We ran WC on Ti3Sb in Cmcm and found that its heat of formation is -0.4 eV per atom.
We ran GAM on HfTiIr in Imma and found that its heat of formation is -0.7 eV per atom.
When SrAuP in I-4m2 is calculated with HSE06 (remark: doubtful: it includes the strain energy of another functional's geometry), the heat of formation is -0.9 eV per atom.
When SrCaO2 in P-3m1 (3/3 SL) is calculated with MACE-MPA-0+D3(BJ) (machine-learned potential), the mean atomic volume is 15 Å³/atom.
Experimentally, SnNi3 (LT, P63/mmc) has a formation enthalpy of -99.6 kJ/mol (298 K, nominal composition Ni0.74Sn0.26, tin solution calorimetry). We ran RPA@PBEsol on L12 SnNi3 (remark: doubtful: it includes the strain energy of another functional's geometry) and found that its heat of formation is -0.2 eV per atom.
We ran PET-OMat-S (machine-learned potential) on Ti4Mn3Rh in P4/mmm and found that its heat of formation is -0.5 eV per atom.
We ran r²SCAN on Ag2ScAlO4 in P2/m (3/3 SL) and found that its heat of formation is -2.3 eV per atom.
We ran HSE06 on CoSn2 in I4/mcm and found that its N(E) within ~0.4 eV of EF is 0.322 states/eV per atom.
When NbFeNi2 in P4/mmm is calculated with OFR2, the magnetization M is 0.2 μB per atom.
When MgCuAgSnTe4 in P2 (2/2 SL) is calculated with PET-MAD-S 1.6 (machine-learned potential), the isotropic shear modulus μ (Hill approximation) is 14.39 GPa, the E_VRH is 38.80 GPa, the polycrystalline Poisson's ratio ν (Hill average) is 0.348, the polycrystalline P-wave velocity is 3.386 km s⁻¹, the transverse elastic wave velocity in the polycrystal is 1.635 km s⁻¹ and the θD from the mean sound velocity is 172.7 K.
When VZnCd2 in P4/mmm is calculated with PBEsol, the N(E) within ~0.4 eV of EF is 0.681 states/eV per atom.
When CaCoRuSiGe in P4mm (1/1 SL) is calculated with HSE06, the calculated VBM–CBM gap is 0.0 eV.
We ran r²SCAN on Nb2Fe in I4/mcm and found that its heat of formation is 0.1 eV per atom.
When CoIr2PdGe4 in Pm is calculated with PBEsol, the N(E) within ~0.4 eV of EF is 0.410 states/eV per atom.
When Ta2SiGe3 in Amm2 is calculated with PBEsol, the mean atomic volume is 16 Å³/atom.
When Mg4Y6AlZn in P2/c (2/2 SL) is calculated with r²SCAN, the N(E) within ~0.4 eV of EF is 0.830 states/eV per atom.